Simulation summary

HSE06 run on rubidium gold oxide (RbAuO) [I4/mmm, no. 139] finished: G_VRH = 11.96 GPa, VRH Young's modulus = 31.34 GPa, single-crystal elastic constant C11 = 51.49 GPa, single-crystal elastic constant C12 = 20.70 GPa, single-crystal elastic constant C13 = 14.43 GPa, single-crystal elastic constant C33 = 47.23 GPa
HSE06 run on Na2PtTe2 [Cmc21], As substituting for Te (5-fold site), 1 in 12 finished: theoretical E_LUMO − E_HOMO = 0.608 eV, total spin magnetic moment of the cell = 1 μ_B, largest local spin magnetic moment μ_spin = 0.269 μ_B
SevenNet-0 (machine-learned potential) run on Cu-Al compound Cu11Al [P-62m, no. 189] finished: bulk modulus B = 136 GPa
r²SCAN+SOC run on barium palladium germanide (BaPd6Ge4) [P-6m2, no. 187], neutral Ge vacancy (V_Ge) (9-fold site), relative to the pure elements, supercell of 33 atoms (remark: doubtful: it includes the strain energy of another functional's geometry) finished: formation energy E_f = 1.84 eV
LDA run on Au-Al compound AuAl [Pnma, no. 62], (100) surface, 9.3 Å thick film finished: vacuum work function = 4.42 eV
PET-MAD-S 1.6 (machine-learned potential) run on tungsten tin fluoride (WSnF5) [C2/c, no. 15] finished: volume = 14.8 Å³/atom
PBEsol+DMFT run on Mg-Y-Cu compound Mg3Y2Cu [R-3m, no. 166], Co atom occupying a Cu lattice site (Co_Cu), 1 out of 4 finished: largest local d moment surviving at long times in the paramagnet = 0.432 μ_B, largest instantaneous d-electron local moment = 1.486 μ_B
PBEsol run on platinum nickel germanide (PtNi2Ge4) [R-3m, no. 166], (10-11) surface, 9.8 Å thick film finished: surface energy γ = 1.16 J/m^2